DFT results

When Sc₄AsS₃ [Cmmm, orthorhombic] is calculated with r²SCAN, the intraband plasma frequency is 5.01 eV, the root-mean-square Fermi velocity is 6.14 ×10⁵ m/s, the figure of merit ρ_0λ is 12.8 ×10⁻¹⁶ Ω m², the minimum unscreened plasma frequency is 4.93 eV, the largest intraband plasma frequency is 5.07 eV and the resistivity × MFP along the best axis is 12.5 ×10⁻¹⁶ Ω m². We ran r²SCAN+rVV10 on ZrTaTe₄ [P3̄m1, trigonal] and found that its intraband plasma frequency is 3.26 eV, its root-mean-square Fermi velocity is 4.55 ×10⁵ m/s, its figure of merit ρ_0λ is 22.4 ×10⁻¹⁶ Ω m², its minimum unscreened plasma frequency is 0.95 eV, its largest intraband plasma frequency is 3.94 eV and its resistivity × MFP along the best axis is 15.6 ×10⁻¹⁶ Ω m².